DFT (r2SCAN) run on HgCu₂SiS₄ (I-42m), external pressure of 8 GPa finished: harmonic mean of the directional hole effective masses = 0.505 mₑ
DFT (LDA) run on Na₂GeMoN₄ (I-4) finished: harmonic mean of the directional hole effective masses = 1.869 mₑ
hybrid DFT (HSE06) run on Al₃AgCu₃ (P1), P1 ordered phase, 42% dissimilar pairs finished: average DOS within approximately ±0.4 eV of the Fermi level = 0.227 states/eV per atom
SCAN run on Au₃La₃Sb₂AsH₃ (R3) (remark: doubtful: the gap is so narrow that the bands may be inverted) finished: conduction-band effective mass = 0.52 mₑ
WC run on In3AlN3P (P3m1) finished: average DOS within approximately ±0.2 eV of the Fermi level = 0.099 states/eV per atom
DFT-PBEsol run on Mg₄Hg₂SeTe₅ (P3m1) finished: minimum optical phonon frequency ω_min at the Γ point (imaginary modes negative) = 16.99 1/cm
OFR2 run on Al₄Pd₅Mg (P4/mmm) finished: formation energy per atom = -0.84 eV per atom
DFT-PBEsol run on Bi₂Hg₄LiCs (P3m1) finished: formation energy per atom = -0.19 eV per atom